Calculated properties

r2SCAN meta-GGA predicts that a Ga atom (bonded to 5 O; 3.47 Å from the defect) at an O vacancy (charge +2; the missing O was bonded to 3 In; nearest metals In at 1.9 Å, In at 2.3 Å, In at 2.3 Å, Ga at 3.0 Å and Ga at 3.5 Å) in amorphous InGaZnO4 (cooled at 3 K/ps) (remark: such values missed their lab check; a learned potential made the glass) has a ⁷¹Ga QCC (C_Q) of 11.6 MHz and an electric field gradient asymmetry parameter of 0.72.